DFT results

Crystal & Symmetry & Case & Functional & Remark & Result \\
\hline
non-crystalline SiCN hydrogenated to 39 at.% H (cell formula Si36N22C28H54) & - & reaction Si-H + H2 → Si-H + H2 of one molecule with one Si-H bond, at one 1.49 Å bond picked as typical, with the attacked Si bonded to 1 H, 1 N and 2 C, and the leaving H to 1 Si & r2SCAN on r2SCAN+rVV10 geometries & the same calculation in r2SCAN+rVV10 missed its lab check on reaction energies; the glass is a bond-switching model; an exchange, so it measures only a rearrangement of the glass & reaction energy E_rxn (w.r.t. the isolated molecule and bare glass, by-product outgassed, negative if downhill) 0.00 eV \\
SiCl2I* decomposition to SiClI* + Cl* on the Si termination of C49-TiSi2(021) in the a < c < b cell setting & - & - & r2SCAN+rVV10//rev-vdW-DF2 & not checked against measurements; the surface itself rearranges; a bond is so stretched that an adsorbate may be little more than its pieces & reaction energy with each species adsorbed separately -0.67 eV \\
silicon (Si) & - & platinum interstitial (Pt_i), neutral & r2SCAN + T-matrix & not checked against measurements; rough, as an atom is too loosely held to be harmonic & phonon-scattering resonance frequency f_res 0.48 THz \\
N/Ta(110) & - & 1.6 N atoms/nm², most stable site & rev-vdW-DF2 & - & N vib. freq. (fixed host, min. of 3 modes) 289 cm-1; intermediate frequency among the three frozen-host vibrational modes of the nitrogen atom 447 cm-1; N local vibrational mode (LVM) frequency, highest of three, host frozen 743 cm-1 \\
rutile cell of 8 TiO2 formula units with 1 Ti replaced with Pb and 1 O atom removed & - & lowest arrangement found, stress-free, space group Cm, the ideal rutile cell's axes a ≤ b, single domain at 0 K and fixed strain & DFT (PBEsol) & the same calculation in r2SCAN+rVV10 missed its lab check; the rutile cell is partly reconstructed; the cell is polar, so this may be a frozen ferroelectric's response; undoped rutile TiO2 comes out much too soft & directionally averaged static relative permittivity ε_r 58.8; a-axis static dielectric constant 55.1; static dielectric constant along b 55.1; static permittivity ε_c 66.2 \\
gas-phase dissociation GeMe4 → GeMe3 + CH3 & - & - & ωB97M-V//ωB97X-D3(BJ) & not checked against measurements & BDE at 0 K 3.44 eV \\
gas-phase reaction GaCpCl2 → GaCl2 + Cp & - & - & a collision-limit estimate on ωB97M(2)//PBE0-D3(BJ) & not checked against measurements & upper-bound log10 k(p→∞) at 200 °C, with k in s⁻¹ -9.7; upper-bound log10 k(p→∞) at 300 °C, with k in s⁻¹ -4.6; upper-bound log10 k(p→∞) at 400 °C, with k in s⁻¹ -1.0 \\
gaseous BMe2(NEt2) & - & name: (diethylamino)dimethylborane & ωB97M-V without VV10//ωB97X-D3(BJ) & - & dipole moment 1.35 D \\
sapphire (alumina) & - & hydrogen interstitial complexed with a substitutional nitrogen impurity at the oxygen site (H_i–N_O), charge -1, spin 1/2, about C1 symmetry, nucleus: O with 4 Al at 1.87 to 1.98 Å and 1 H at 2.04 Å, 2.04 Å from the atom with the most spin, mean of 2 alike & HSE06 hybrid DFT & this charge is never the stable one & smallest-magnitude principal value of the ¹⁷O hyperfine tensor -29.9 MHz; intermediate-magnitude principal value of the ¹⁷O hyperfine tensor -30.0 MHz; ¹⁷O A-tensor eigenvalue of largest magnitude -57.4 MHz; core correction A_1c to the ¹⁷O Fermi-contact hyperfine coupling 6.70 MHz \\
the Σ67 (972)[-111] symmetric tilt grain boundary in fcc Ir & - & - & DFT (PBEsol) & not checked against measurements & interfacial work of separation 4.66 J m⁻² \\
the fourth transition state in the aqueous cleavage of the Si-N bond of SiF3-N(SiH3)2 (a cluster model of silicon nitride) by HF with acetic acid & - & 3 further explicit waters, etchant at 1 mol/L, its parts already together, associative path; at this point: H transfer & B3LYP-D4/C-PCM & - & distance between the central Si and the leaving N 2.003 angstrom; modulus of the imaginary frequency ω_i 444 cm-1 \\
aqueous-phase reaction of Si(OH)2F-OH with F⁻ that breaks the Si–O bond & - & 3 further explicit waters, etchant at 1 mol/L, associative path & PBE0-D3(BJ)/SMD//B3LYP-D4 & this method missed its lab check & G_rel of the reactant complex (RC) at 25 °C, with the infinitely separated reactants set to zero -1.9 kJ/mol; Gibbs free energy change at 25 °C from the separated reactants to transition state 1 (Si-F bond-forming step) 25.3 kJ/mol; G_rel of the intermediate (adduct, 25 °C, separated reactants as reference) 3.5 kJ/mol; G(TS2) − G(separated reactants) for Si–O bond breaking with H transfer at 25 °C 71.4 kJ/mol; G(product complex) − G(separated reactants) at 25 °C 4.5 kJ/mol \\
substitutional defect Al_Te in an unsupported 2H-MoTe2 sheet one monolayer thick & - & - & HSE06 hybrid DFT & such sites, shapes and spins missed their lab check & minimum Al–Mo distance for defect charge +1 2.55 angstrom; Bader charge of Al for the defect in charge state +1 1.08 e; M_tot (spin only, q = 0) 1 μB; minimum Al–Mo distance for defect charge 0 2.49 angstrom; Bader charge of Al for the defect in charge state 0 1.26 e; M_tot (spin only, q = -1) 0.0 μB \\
gas-phase reaction Cr(Me-amd)3 → Cr(Me-amd)2 + Me-amd & - & Me-amd: N,N'-dimethylacetamidinato & ωB97M(2)//PBE0-D3(BJ) & not checked against measurements & enthalpy of bond dissociation at 298 K 292.8 kJ/mol \\
α-cristobalite SiO2(101) with 4.9 Q³ silanols/nm² & - & C atom (in C2H6InO3; bonded to 3 H and In) of the adsorbed product of the step O-InMe2* + O3 → O-InMe(OOOMe)* (earlier: InMe3 binds at O-H and loses Me as CH4), coverage 0.61 per nm² & r2SCAN on r2SCAN+rVV10 geometries & the product may have lower forms & ground-state Bader charge of C -0.40 e; C Bader charge (core-hole state, incl. hole charge) -1.20 e; number of electrons gained by the adsorbate on core-hole formation from Bader analysis, which overestimates the charge transfer 0.14 \\
trigonal cobalt ditelluride (CoTe2) & P-3m1, no. 164 & r2SCAN structure & r2SCAN + Boltzmann transport with a constant mean free path & not checked against measurements; without dispersion, so weakly bound layers or chains may lie too far apart & three-axis-averaged transverse orbital Δρ/ρ(0) at Bℓ = 100 T nm (ℓ the mean free path) 0.30 %; three-axis-averaged transverse orbital Δρ/ρ(0) at Bℓ = 1000 T nm (ℓ the mean free path) 15 %; longitudinal orbital MR (three-axis average, field × mean free path = 100 T nm) 0.24 %; longitudinal orbital MR (three-axis average, field × mean free path = 1000 T nm) 12 % \\
Al-site vacancy at the Al/Rh-terminated surface of the CsCl-type RhAl(110) slab & - & ideal cut & PBEsol + transition-state theory with r2SCAN vibrations & the same calculation in r2SCAN missed its lab check on pure metals' adatoms; a lower path may exist & log10 of the in-plane defect diffusivity perpendicular to [001] in cm²/s at 300 °C -22.0; log10 of the mass-transfer surface diffusivity δ_s·D_s in cm^3/s across [001] at 100 °C, stoichiometric composition -66.7; log10 of the mass-transfer surface diffusivity δ_s·D_s in cm^3/s across [001] at 300 °C, stoichiometric composition -46.5; log10 of the mass-transfer surface diffusivity δ_s·D_s in cm^3/s across [001] at 400 °C, stoichiometric composition -41.0 \\
reaction of adsorbed Al(N(CH3)2)3 with adsorbed ScI3 to give adsorbed Al(N(CH3)2)3I and ScI2 on the Al/Sc-terminated (111) surface of Al3Sc & - & - & r2SCAN+rVV10//rev-vdW-DF2 & the same calculation in rev-vdW-DF2 missed its lab check & activation barrier with respect to the separately adsorbed reactants 1.25 eV \\
polar Pca2₁ phase of ZrO2 with 6.25 cat.% Y and compensating vacancies on 1.56% of O sites, the Y filling adjacent cation planes perpendicular to b in turn & - & stress-free, Zr30Y2O63 cell & DFT-LDA & not checked against measurements & bulk modulus (Voigt–Reuss–Hill average) 217 GPa; Hill average of the shear modulus, μ_H 101 GPa \\
elementary step RhCl* → Rh* + Cl* on Rh(211) in the presence of 7.5 preadsorbed O* per nm² & - & 1.07 nm² cell & rev-vdW-DF2 & the barrier may be far too high, as the path may not begin at the reactant's lowest pose; the surface itself rearranges; the layer rearranges into a higher form than its reference, and a lower one may exist & r(Rh···Cl) of the scissile bond in the transition structure 3.17 angstrom; TS imaginary mode frequency with a frozen slab (absolute value) 45 cm-1; total net Bader charge of the adsorbed species in the TS geometry 0.25 e; ZPE(TS) − ZPE(reactant state) -0.01 eV \\
gas-phase reaction CH3CH(CH3)CHC(CH3)CH3 → CH3C(CH3)CC(CH3)CH3 + H2 & - & - & optB88-vdW//PBE0-D3(BJ) & not checked against measurements & Δ_rH(298 K) 134.1 kJ/mol \\
cubic ruthenium aluminide (RuAl) & Pm-3m, no. 221 & freestanding (110) thin film (t = 0.63 nm), 3 atomic layers, with 7.9 F atoms/nm² adsorbed in an ordered layer on the top face & r2SCAN meta-GGA & - & Fermi-level DOS normalized per conductor atom 0.875 states/(eV atom) \\
hydroxylated wurtzite ZnO(0001), with 5.6 bridging OH per nm² & - & Cl atom (bonded to Zn of the surface) of reacted SiMe3Cl (split into C3H9Si (on O) and Cl (on Zn)), coverage 0.92 per nm² & r2SCAN ΔSCF on r2SCAN+rVV10 geometries & not checked against measurements; the slab has an unscreened polarization field; other products may be lower & Cl 2p3/2 binding energy shift relative to Cl bonded to Si in gas-phase trimethylchlorosilane -3.75 eV; initial-state part of the Cl 2p3/2 shift (relative to Cl bonded to Si in gaseous SiMe3Cl) -1.91 eV; final-state (screening) part of the Cl 2p3/2 shift (relative to Cl bonded to Si in gaseous SiMe3Cl) -1.84 eV \\
OH-terminated amorphous TiO2 (4.1 OH nm⁻²) & - & reaction OH* + BuSH → SBu* + H2O (BuSH = butanethiol), 1.46 nm² cell & r2SCAN+rVV10 & one patch of a glass that a learned potential made & Bader charge of the reacting O atom at the transition state -1.19 e; Bader charge of the reacting S atom at the transition state -0.46 e; Bader charge of the reacting H atom at the transition state 0.50 e \\